First-principles data

Crystal & Space group & Case & Theory & Remark & Result \\
\hline
Bi2STeCl2 & #156 & O_{Cl} (site 1 of 2), substitution level 1/8 & B3LYP & - & calculated occupied-unoccupied gap 0.000 eV \\
AlGa3P3Sb & #38 & Zn_{Al}, substitution level 1/4 & GGA-PBEsol & - & calculated occupied-unoccupied gap 0.000 eV \\
1T-PtS2 & #164 & In_{Pt}, substitution level 1/9 & GFN1-xTB (tight binding) & doubtful: it relaxed to a cell whose proportions differ from the given one's by over 8% & calculated occupied-unoccupied gap 0.000 eV \\
GaIn2AsSb2 & #115 & - & DFT-LDA & - & calculated occupied-unoccupied gap 0.000 eV \\
PbCdSn2Te4 & P2/m & Ga substituting for Pb, 1 in 4 & HSE & - & calculated occupied-unoccupied gap 0.000 eV \\
Hg5CdTe6 & #6 & Cd_{Hg}^{0} (site 2 of 5), supercell size: 24 atoms & r²SCAN & - & calculated occupied-unoccupied gap 0.000 eV \\
Cs2GeCl5Br & #107 & Se_{Br}, substitution level 1/4 & r2SCAN0 & - & calculated occupied-unoccupied gap 2.649 eV; net spin magnetisation per cell 1 μ_B; maximum site-projected spin moment 0.555 μ_B \\
SnZnBa2 & #11 & Sb_{Sn}, substitution level 1/8 & vdW-DF-cx & - & calculated occupied-unoccupied gap 0.000 eV \\
chalcopyrite InCuSe2 & - & - & BEEF-vdW & - & calculated occupied-unoccupied gap 0.021 eV \\
AlFe2Ta & #123 & Zn_{Al}, substitution level 1/8 & SOGGA & - & calculated occupied-unoccupied gap 0.000 eV \\
VB2F8 & #12 & O_{F} (site 3 of 3), 6.25% O substitution & HSE12s & - & calculated occupied-unoccupied gap 3.414 eV; net spin magnetisation per cell 5 μ_B; maximum site-projected spin moment 2.471 μ_B \\
CrSc3S6 & #148 & Br_{S}, 16.7% Br substitution & HSE & - & calculated occupied-unoccupied gap 2.002 eV; net spin magnetisation per cell 4 μ_B; maximum site-projected spin moment 3.614 μ_B \\